With r2SCAN+rVV10, we obtain for an orthorhombic (Pca2_1) Hf0.5Zr0.5O2(111) ferroelectric capacitor with Ru(0001) electrodes at zero bias (6 cation planes thick, ordered alloy, hcp Ru strained to fit the film, single domain, polarization counted from cubic fluorite, with Ga in place of all the outermost cations and 1/2 O removed for each outermost cation at its top interface, polarized away from the top interface) (remark: not checked against measurements) a P_⊥ (E = 0, mid-film structure, vs. cubic fluorite) of 28.9 μC/cm², an electric displacement at the centre of the film of 28.3 μC/cm², an out-of-plane strain ε_zz in the middle of the film (vs. bulk at the same in-plane lattice constants) of 0.0 % and an average out-of-plane polar off-centering of cations relative to anions in the bulk of 0.17 angstrom.
With r2SCAN+rVV10, we obtain for a metal-ferroelectric-metal stack of (001)-oriented P4mm PbTiO3 and Au(001) electrodes at zero bias (17-cation-plane film with TiO2 termination, fcc Au electrodes coherently strained to the film, sharp interfaces, single domain) (remark: not checked against measurements; the electrode is strained by up to 5.7%; a band edge is near the Fermi level in r2SCAN+rVV10, so carriers may spill into the film) an out-of-plane zero-field polarization of the structure at the film center of 75.6 μC/cm².
Calculations on a short-circuited W(110)/wurtzite Al0.67Sc0.33N(0001)/W(110) capacitor (8 cation planes thick, ordered alloy with zigzag chains of the rarer cation, bcc W strained to fit the film, abrupt single-domain model, with 2/3 N added for each outermost cation at its top interface, polarized away from the top interface) with r2SCAN+rVV10 (remark: not checked against measurements; an electrode reconstructed) yield an out-of-plane polarization P_z of the film's central structure, evaluated at zero field with the nonpolar layered hexagonal phase as the reference of 104.2 μC/cm², an electric displacement at the centre of the film of 102.9 μC/cm² and an out-of-plane strain ε_zz in the middle of the film (vs. bulk at the same in-plane lattice constants) of -0.3 %.
Calculations on a shorted capacitor of polar (Pca21) Hf0.5Zr0.5O2 (111) between Ir(111) electrodes (6 cation planes thick, ordered alloy, fcc Ir strained to fit the film, abrupt single-domain model, polarization counted from cubic fluorite, with 1/2 F added for each outermost cation at its top interface, polarized away from the top interface) with r2SCAN+rVV10 (remark: not checked against measurements) yield a P_⊥ (E = 0, mid-film structure, vs. cubic fluorite) of 30.5 μC/cm², an electric displacement at the centre of the film of 30.4 μC/cm², an out-of-plane strain ε_zz in the middle of the film (vs. bulk at the same in-plane lattice constants) of 0.0 % and an average out-of-plane polar off-centering of cations relative to anions in the bulk of 0.17 angstrom.
With r2SCAN+rVV10, we obtain for a metal-ferroelectric-metal stack of (001)-oriented P4mm KNbO3 and V(001) electrodes at zero bias (17 cation planes thick, ending in KO, bcc V strained to fit the film, started as one domain, polarity named as it started) (remark: not checked against measurements; the electrode is strained by up to 5.8%; the film split into two opposed domains, so its polarization and field are only means; carriers spilled into the film in r2SCAN+rVV10, so barriers and fields reflect a pinned band edge, not the interface) an out-of-plane zero-field polarization of the structure at the film center of 9.3 μC/cm².
Calculations on a shorted capacitor of tetragonal (P4mm) BaTiO3 (001) between Pt(001) electrodes (17 cation planes thick, ending in BaO, fcc Pt strained to fit the film, abrupt single-domain model, with Ca in place of all the outermost cations at its top interface, polarized away from the top interface, reached by spontaneous reversal from the opposite polarity) with r2SCAN+rVV10 (remark: not checked against measurements) yield an out-of-plane zero-field polarization of the structure at the film center of 36.3 μC/cm², an electric displacement at the centre of the film of 36.6 μC/cm², an out-of-plane strain ε_zz in the middle of the film (vs. bulk at the same in-plane lattice constants) of 0.2 % and an average out-of-plane polar off-centering of cations relative to anions in the bulk of 0.14 angstrom.
With r2SCAN+rVV10, we obtain for a short-circuited Nb(110)/wurtzite GaN(0001)/Nb(110) capacitor (8 cation planes, bcc Nb electrodes pseudomorphically strained to the film, single domain) (remark: not checked against measurements; an electrode reconstructed; an interface reacted; a band edge is near the Fermi level in r2SCAN+rVV10, so carriers may spill into the film) an out-of-plane polarization P_z of the film's central structure, evaluated at zero field with the nonpolar layered hexagonal phase as the reference of 135.6 μC/cm² and an electric displacement at the centre of the film of 137.9 μC/cm².
With r2SCAN+rVV10, we obtain for the short-circuited TiN(111)/wz-Al0.67Sc0.33N(0001)/TiN(111) heterostructure with each electrode terminated by its Ti plane (8 cation planes thick, ordered alloy with zigzag chains of the rarer cation, rock-salt TiN strained to fit the film, abrupt single-domain model, with 1/3 N removed and 1/3 O added for each outermost cation at its top interface, polarized toward the top interface) (remark: not checked against measurements; the electrode is strained by up to 5.6%) an out-of-plane polarization P_z of the film's central structure, evaluated at zero field with the nonpolar layered hexagonal phase as the reference of 107.4 μC/cm², an electric displacement at the centre of the film of 107.9 μC/cm² and an out-of-plane strain ε_zz in the middle of the film (vs. bulk at the same in-plane lattice constants) of 0.3 %.
With r2SCAN+rVV10, we obtain for a shorted metal-ferroelectric-metal structure of Pca2_1 HfO2(001) with Ti-terminated TiN(111) as top and bottom electrodes (8 cation planes thick, rock-salt TiN strained to fit the film, abrupt single-domain model, polarization counted from cubic fluorite, with 1 O removed for each outermost cation at its top interface, polarized away from the top interface) (remark: not checked against measurements) a P_⊥ (E = 0, mid-film structure, vs. cubic fluorite) of 53.4 μC/cm², an electric displacement at the centre of the film of 53.2 μC/cm², an out-of-plane strain ε_zz in the middle of the film (vs. bulk at the same in-plane lattice constants) of -0.1 % and an average out-of-plane polar off-centering of cations relative to anions in the bulk of 0.29 angstrom.
Calculations on wurtzite Al0.86Sc0.14N(0001) sandwiched between short-circuited N-terminated WN(0001) electrodes (8-cation-layer monodomain film, minority cations ordered in zigzag chains, sharp interfaces, NiAs-structure WN electrodes strained to the film lattice) with r2SCAN+rVV10 (remark: not checked against measurements; an electrode reconstructed) yield an out-of-plane polarization P_z of the film's central structure, evaluated at zero field with the nonpolar layered hexagonal phase as the reference of 124.3 μC/cm², an electric displacement at the centre of the film of 125.1 μC/cm² and an out-of-plane strain ε_zz in the middle of the film (vs. bulk at the same in-plane lattice constants) of 0.1 %.
Calculations on a metal-ferroelectric-metal stack of (001)-oriented P4mm KNbO3 and Rh(001) electrodes at zero bias (monodomain ferroelectric of 16 cation planes, NbO2 facing the bottom electrode and KO the top, fcc Rh epitaxially strained to it, atomically sharp interfaces, up-polarized after the down state reversed spontaneously) with r2SCAN+rVV10 (remark: not checked against measurements; a band edge is near the Fermi level in r2SCAN+rVV10, so carriers may spill into the film) yield an out-of-plane zero-field polarization of the structure at the film center of 35.8 μC/cm² and an electric displacement at the centre of the film of 35.7 μC/cm².
With r2SCAN+rVV10, we obtain for a shorted metal-ferroelectric-metal structure of Pca2_1 Hf0.5Zr0.5O2(001) with O-terminated RuO2(100) as top and bottom electrodes (8 cation planes thick, ordered alloy, rutile RuO2 strained to fit the film, abrupt single-domain model, polarization counted from cubic fluorite, with 1 O removed for each outermost cation at its top interface, polarized away from the top interface) (remark: not checked against measurements; an electrode reconstructed) a P_⊥ (E = 0, mid-film structure, vs. cubic fluorite) of 51.2 μC/cm² and an out-of-plane strain ε_zz in the middle of the film (vs. bulk at the same in-plane lattice constants) of 0.1 %.